Computed values

an intermediate in the gas-phase exchange of ligands between WO(CH3)2F2 and Al(CH3)3 to give WO(CH3)3F and Al(CH3)2F (singlet state, old and new bonds both present) was studied in ωB97X-V, where its W-F distance (bond that the reaction breaks) equals 2.25 Å, its W-F Mayer bond order (bond that the reaction breaks) equals 0.27, its Al-C distance (bond that the reaction breaks) equals 2.20 Å, its Al-C Mayer bond order (bond that the reaction breaks) equals 0.44, its W-C distance (bond that the reaction forms) equals 2.34 Å and its W-C Mayer bond order (bond that the reaction forms) equals 0.75.

Within optB88-vdW//rev-vdW-DF2, the reaction Ir(Me-amd)(CO)2* → Ir(Me-amd)(CO)* + CO* on Ir(111) precovered with 6.2 CH3 per nm² (1.61 nm² cell, Me-amd: N,N'-dimethylacetamidinate) (remark: the same calculation in rev-vdW-DF2 missed its lab check on clean surfaces' barriers) is found to have an activation barrier from the adsorbed reactant of 0.33 eV, an energy of the transition state relative to the gas-phase reactant of -1.47 eV and an energy of the transition state less that on the clean surface, both relative to the gas of 1.74 eV.

Within r²SCAN, an O atom (bonded to 1 In and 2 Ga at 1.85 to 2.14 Å) in amorphous In-Ga oxide (In:Ga = 1:5) (defect-free, quenched sample 4) (remark: such values missed their lab check; a learned potential made the glass; the sign means little, as η is near 1) is found to have a quadrupole coupling C_Q of ¹⁷O of 4.29 MHz and a field-gradient asymmetry η of 0.95.

Gold in an interstitial position in GaN (charge 0, spin 1/2, about C1 symmetry, nucleus: N with 4 Ga at 1.93 to 1.98 Å, 3.08 Å from the atom with the most spin) was studied in DD-PBE0 on HSE06 geometries, where its isotropic ¹⁴N hyperfine coupling a equals 26.2 MHz, its axial ¹⁴N hyperfine coupling b (A∥ = a + 2b) equals 2.41 MHz and its net spin on the atom (in its Voronoi cell) equals 0.056 electrons.

a Ni adatom on Ru(10-10) was studied in RPBE (remark: the same calculation in r2SCAN+rVV10 missed its lab check on barriers; the program warned about an electronic state; the slab's magnetism may be an artefact), where its hopping diffusion barrier in the easiest direction equals 0.330 eV and its hopping diffusion barrier in the second easiest direction equals 0.911 eV.

Within r2SCAN+rVV10, the reaction Si-N + HCl → Si-Cl + H-N of one molecule with one Si-N bond in a-Si2N2O (reaction at one 1.87 Å bond selected for a low product state, where the attacked Si has 1 O and 3 N ligands and the departing N binds 3 Si at 89° and 153° to that bond) (remark: a learned potential made the glass) is found to have a zero-point correction to the energy of the molecule beside the bond before it reacts (relative to the free gas and the empty glass) of 0.08 eV, a zero-point correction to the transition-state energy (relative to the free gas and the empty glass) of 0.00 eV and a zero-point correction to the reaction energy (from the free gas and the empty glass) of 0.19 eV.

Within r²SCAN, an ordered alloy with Hf on 1 of 8 Ti sites in TiN in Fm-3m (neutral Ti7HfN8 cell of symmetry Fm-3m, in tension along [100], other stresses relaxed) is found to have a true tensile stress (at 13.8% tensile strain) of 33.1 GPa, a true tensile stress (at 15% tensile strain) of 33.0 GPa and a true tensile stress (at 17.5% tensile strain) of 32.3 GPa.

interstitial H in amorphous In-Ga-Mg oxide (In:Ga:Mg = 1:1:1) (mean over samples) was studied in HISS (remark: a learned potential made the glass; the activation energy is too high, to judge by measurements on In-Ga-Zn oxides), where its long-range migration barrier from the deepest site (charge +1) equals 1.54 eV.

The reaction Cl* + H* → HCl(g) (recombinative desorption) at two bonded surface atoms (Ga-Cl and Sb-H) on otherwise bare GaSb(110) (1.58 nm² slab cell) was studied in r2SCAN+rVV10, where its Cl-H distance at the transition state (a bond that the reaction forms) equals 1.66 Å, its Sb-H distance at the transition state (a bond that the reaction breaks) equals 2.00 Å, its Ga-Cl distance at the transition state (a bond that the reaction breaks) equals 2.43 Å and its lower bound on the transition state's imaginary frequency equals 651 cm-1.

The recoil ejection of SiHCl2 from the surface of Si(110), with one H on each top Si atom, then modified (added HCl: 3.2 per nm²) (kick along the outward normal to the group SiHCl2 as a whole, which has 1 Si-Si bond to the surface and whose Si lies 1.43 Å below the highest atom, 1.25 nm² cell at 0 K) was studied in PBEsol on r2SCAN geometries (remark: the same calculation in r2SCAN missed its lab check on differences between elements' cohesive energies), where its frozen-atom removal energy (to take neutral SiHCl2 far away with every atom frozen) equals 2.99 eV.

Silver at the aluminum position in ordered In0.5Al0.5P in P-4m2 was studied in r²SCAN (remark: this charge state isn't settled), where its Bader charge of the Ag atom (defect charge +1) equals 0.23 e and its Bader charge of the Ag atom (defect charge 0) equals 0.21 e.

the gas-phase formation of AlCl3 and CH4 from Al(CH3)Cl2 and HCl by protonolysis was studied in ωB97X-D3(BJ), where its Al-C distance (reacting bond in the first reactant) equals 1.93 Å, its Al-C Mayer bond order (reacting bond in the first reactant) equals 1.13, its Hirshfeld charge on the Al in the first reactant equals 0.56 e, its H-Cl distance (reacting bond in the second reactant) equals 1.28 Å and its H-Cl Mayer bond order (reacting bond in the second reactant) equals 0.99.

GaSb (F-43m) with 6.25% of the Ga atoms replaced by Be (1.1×10²¹ cm⁻³) (regular array of uncharged dopant atoms, r2SCAN+rVV10-optimized cell of the undoped host, spin-orbit effects omitted) was studied in TASK on r2SCAN geometries (remark: not checked against measurements), where its number of free holes per dopant equals 1.

the intermediate in the aqueous oxidation of the Si-H bond of Si(OSiH3)(SiH3)2-H (a cluster model of silicon's native oxide) by H2O2 with NH3 (3 further explicit waters, etchant at 1 mol/L, its parts already together, multistep oxidation; at this point: adduct) was studied in B3LYP-D4/C-PCM, where its Si-H distance (bond to the leaving group) equals 1.495 Å.

CH3OH adsorbed on the Si-terminated HfSi(210) surface (b < c < a) was studied in rev-vdW-DF2 (remark: this method missed its lab check), where its adsorption energy (negative if bound) equals -1.16 eV and its formation energy (against CH4(g), H2O(g) and H2(g)) equals 0.02 eV.

A recoiling Se atom in WSe2 (2H polytype, bonded to 3 W, 150-atom cell at 0 K, at r2SCAN+rVV10's lattice, kicked along [-0.11 -0.89 1 -0.55], 104° from pointing at a bonded neighbour, on a line that passes 1.2 Å from the Se atom 4.9 Å ahead, one trajectory after a recoil of 11.9 eV) was studied in r2SCAN molecular dynamics (remark: may be off, as a trajectory didn't conserve energy well), where its distance of the struck atom from its site (at 60.92 fs) equals 2.48 Å, its distance of the struck atom from its site (at 95.43 fs) equals 2.99 Å, its distance of the struck atom from its site (at 139.47 fs) equals 2.97 Å, its distance of the struck atom from its site (at 206.97 fs) equals 3.01 Å, its distance of the struck atom from its site (at 311.97 fs) equals 3.46 Å and its distance of the struck atom from its site (at 461.97 fs) equals 4.39 Å.